First-principles data

When Sr2FeF6 [P2_1/c] is calculated with r²SCAN+U shifted to the HSE06 gap, the lowest photon energy with direct absorption coefficient α_dir ≥ 1 μm⁻¹ is 7.00 eV, the calculated excess of the optical onset over the energy gap is 2.69 eV, the lowest photon energy with direct absorption coefficient α_dir ≥ 10 μm⁻¹ is 8.32 eV, the direct contribution to the absorption coefficient at 589 nm is 0.00 per μm and the ideal solar cell efficiency for a 0.5 μm thick absorber with direct absorption only is 0.0 %.
When BaMgZnAl2 [Imm2] is calculated with DFT (r2SCAN), the Drude plasma energy ħΩ_p is 4.47 eV, the Fermi velocity v_F (rms) is 6.69 ×10⁵ m/s, the figure of merit ρ_0λ is 16.9 ×10⁻¹⁶ Ω m², the min. plasma freq. is 4.41 eV, the Drude plasma energy (maximum over directions) is 4.51 eV and the ρλ product along the best axis is 15.3 ×10⁻¹⁶ Ω m².
When Ca2YPt2 [P4/mbm] is calculated with DFT (r2SCAN), the intensity reflection coefficient at 450 nm is 45 %, the intensity reflection coefficient at 550 nm is 47 %, the intensity reflection coefficient at 633 nm is 53 % and the intensity reflection coefficient at 650 nm is 53 %.
When V11Pt [Immm] is calculated with DFT (r2SCAN), the bandgap calculated with spin–orbit coupling (SOC) is 0.00 eV.